formula & space group & case & theory & remark & result \\
\hline
tetragonal SnMnIn$_2$Te$_4$ & I$\bar{4}$2m & +1.6% biaxial strain in the (001) plane & LDA & - & net magnetization 0.00 μB per atom \\
InGa3O6 & Cm & +4.5% biaxial strain in the (010) plane & PBE & - & a 13.38 Å; lattice constant b 3.107 Å; c lattice constant 6.280 Å; crystallographic density D$_x$ 5.480 g cm⁻³; average nearest-neighbor distance 1.939 Å; minimum first-shell distance around Ga 1.867 Å \\
tetragonal In$_2$PAs & P$\bar{4}$m2 & - & PBEsol & - & a 4.223 Å; c lattice constant 5.969 Å; crystallographic density D$_x$ 5.233 g cm⁻³; average nearest-neighbor distance 2.572 Å; minimum first-shell distance around P 2.558 Å; longest P bond length in the first coordination shell 2.558 Å \\
trigonal MoWS$_3$Se & P3m1 & at 2 GPa & GW (G0W0 from LDA) & doubtful & calculated lowest direct band-gap energy E$_{dir}$ 2.096 eV \\
rhombohedral SnSi$_5$C$_6$ & R3 & -0.75% uniaxial strain along [1-100] & PBE & - & volume per atom 11.3 Å^3/atom \\
calcium chloride & - & two-dimensional (2D) nanosheet, +3% uniaxial strain in its plane, at right angles to a shortest lattice vector, other dimensions held & HSE06@PBE & - & calculated energy gap 7.50 eV \\
cinnabar-type cadmium telluride & P3$_2$21 & - & r²SCAN+D4 & doubtful: it includes the strain energy of another functional's geometry & total energy with respect to the NaCl-type structure -57.64 meV atom⁻¹ \\
monoclinic Al$_6$P$_5$As & Cm & - & PET-OMAD-S (machine-learned potential) & - & compression modulus 80 GPa \\